DFT results

| crystal | symmetry | case | functional | mean density of states in a window of roughly ±0.2 eV centred on EF [states/eV per atom] |
|---|---|---|---|---|
| Ni3Sr4As | #25 | using the Sr4Ni3P cell parameters | MS1 | 0.568 |
| Co2W | #227 | non-spin-polarized | WC | 1.637 |
| PdPt5Ta4 | #123 | uniaxially strained by +4.5% along [100], zero transverse strain | MS-PBEl | 0.732 |
| Al4RhIr2 | #166 | - | HSE | 0.359 |